Calculated properties

[B3LYP] ordered Ge0.25Si0.75O2 in C2: computed lowest direct bandgap = 6.940 eV
[rev-vdW-DF2] strontium titanium oxide (SrTiO3) in Amm2, on the lattice of BaTiO3: computed lowest direct bandgap = 2.972 eV [experiment: unstrained SrTiO3 (cubic perovskite): smallest direct gap 3.75 eV (Γ-Γ)]
[HSE06@PBE] rutile HfO2 in P42/mnm, +2% uniaxial strain along [110]: computed lowest direct bandgap = 5.754 eV [experiment: unstrained HfO2 (phase not stated): smallest direct gap 5.9 eV]
[HSE06] ordered GeS1.25Se0.75, two-dimensional crystal, on the lattice of Sn4S5Se3: computed lowest direct bandgap = 1.136 eV
[mBJ] calcite-type ScBO3 in R-3c, +1.2% biaxial strain in the (0001) plane: computed lowest direct bandgap = 5.351 eV
[PBE] 4H-Si in P63/mmc, +1% biaxial strain in the (11-20) plane: computed lowest direct bandgap = 1.177 eV [experiment: unstrained Si (Fd-3m): smallest direct gap 3.4 eV (300 K)]
[LDA] PbBrI in R3m, +2.4% biaxial strain in the (0001) plane: computed lowest direct bandgap = 2.187 eV
[r2SCAN] yttrium scandium indium nitride (YSc4InN6) in C2/m, +1.6% biaxial strain in the (001) plane: computed lowest direct bandgap = 1.817 eV
[PBE0] Al7P4As2Sb in Cm: computed lowest direct bandgap = 2.045 eV
[HSE06] copper indium gallium oxide (Cu2InGaO4) in P-3m1: computed lowest direct bandgap = 3.070 eV
[HSE06] ordered In0.25Al0.75As in Cm, +1% uniaxial strain along [001]: computed lowest direct bandgap = 2.014 eV
[B3LYP] SnO2 in P42/nmc: computed lowest direct bandgap = 2.550 eV [experiment: SnO2 (rutile, P42/mnm): band gap 3.54 eV (298 K, direct)]